Simulation summary

| formula | space group | theory | compression modulus [GPa] |
|---|---|---|---|
| TiCu3Ni2 | R3m | DFT (r2SCAN) | 180 |
| Ru2CuAl3 | P4/nmm | DFT-PBEsol | 188 |